DFT (PBEsol) gives Nb₅Rh (space group Cmmm) (wavelength: 633, thickness: 10) a smallest principal plasma frequency ħω_p of 5.57 eV, a middle principal plasma frequency normalised by the highest of 0.93, a 633 nm reflectivity of 72 %, a −Re(ε)/Im(ε) at a wavelength of 633 nm of 0.57, a perceptual lightness L* of 86 and an a* of 1. DFT (r2SCAN) predicts that MgNi2Sb (space group Fm-3m) has a smallest principal plasma frequency ħω_p of 5.72 eV, a middle principal plasma frequency normalised by the highest of 1, a total solar absorptance of a smooth, flat surface of 44 %, a T_vis (daylight, 10 nm thick film) of 18 %, a −Re(ε)/Im(ε) at a wavelength of 633 nm of 0.00 and a 633 nm reflectivity of 55 %.